[r2SCAN] Ge2Te3 (space group P-31m): shear modulus G = 11 GPa, tensile modulus = 27 GPa
[derived from Eliashberg theory (on r2SCAN's linear response, with PBEsol's spin-orbit correction)] La5GaTe4 (space group I4/m): thermodynamic critical field Hc at 0 K = 0 mT
[PBEsol, with HSE06's band energies] PbCl2-type BaBrCl (space group Pnma): ambipolar carrier mobility = 6.1 cm²/Vs
[r2SCAN] AgMg2GaSe4 (space group I-42m): lattice thermal conductivity along the most conductive direction at 300 K (BTE, r2SCAN) = 2.55 W/mK
[r2SCAN, with independent particles] MgSb (space group P4/nmm): k_film(248 nm) = 2.75, Re(ñ) of the film at 248 nm = 1.30
[r2SCAN] Sc3P2S (103) (space group Immm): surface energy σ = 0.78 J m⁻²
[r2SCAN] Ba4Ta2O9 (space group P-3c1) (remark: without LO-TO splitting): highest optical phonon frequency at Γ = 744 cm⁻¹
[r2SCAN+U] Zn3Mo2O8(TeO3) (space group C2/m): E_f = -1.75 eV/atom